Computed values

## amorphous InGaZnO₄, O atom (bonded to 2 In and 1 Ga; 2.81 Å from the defect) at an O vacancy (charge +2; the missing O was bonded to 2 In and 1 Ga; nearest metals Ga at 2.1 Å, In at 2.5 Å, In at 2.5 Å, Ga at 2.6 Å and Ga at 3.3 Å)
r2SCAN results
remark: not checked against measurements; a learned potential made the glass; without the cell's charged background, about 0.2 eV higher per unit of positive charge; with the core hole its sign may differ
O 1s binding energy shift in the initial-state approximation, relative to the O mean in the pristine film: -0.40 eV
initial-state O 1s core-level binding energy shift relative to the same atom in the defect-free structure: 0.16 eV